Within r²SCAN+rVV10, an MFM capacitor at V = 0 (film: Pca21 Hf0.5Zr0.5O2 (001), both electrodes: IrO2 (100) with O termination) (6 cation planes thick, ordered alloy, rutile IrO2 strained to fit the film, abrupt single-domain model, polarization counted from cubic fluorite, polarity named as it started, at the interface that the polarization points away from) (remark: not checked against measurements; the film distorted out of its phase; the film reconstructed here) is found to have an areal density of contacts from the film's Zr to the electrode's O of 5.0 per nm², a shortest length of contacts from the film's Zr to the electrode's O of 2.12 Å, a mean length of contacts from the film's Zr to the electrode's O of 2.30 Å, an areal density of contacts from the film's Zr to the electrode's Ir of 7.6 per nm², a shortest length of contacts from the film's Zr to the electrode's Ir of 2.84 Å and a mean length of contacts from the film's Zr to the electrode's Ir of 3.36 Å.
Within r²SCAN+rVV10, an MFM capacitor at V = 0 (film: Pca21 Hf0.5Zr0.5O2 (001), both electrodes: RuO2 (100) with O termination) (8 cation planes thick, ordered alloy, rutile RuO2 strained to fit the film, abrupt single-domain model, polarization counted from cubic fluorite, with 1/2 O added for each outermost cation at its top interface, polarized toward the top interface, at the interface that the polarization points toward) (remark: not checked against measurements; the film reconstructed here) is found to have an areal density of contacts from the film's Zr to the electrode's O of 5.0 per nm², a shortest length of contacts from the film's Zr to the electrode's O of 2.22 Å, a mean length of contacts from the film's Zr to the electrode's O of 2.35 Å, an areal density of contacts from the film's Zr to the electrode's Ru of 7.6 per nm², a shortest length of contacts from the film's Zr to the electrode's Ru of 2.86 Å and a mean length of contacts from the film's Zr to the electrode's Ru of 3.41 Å.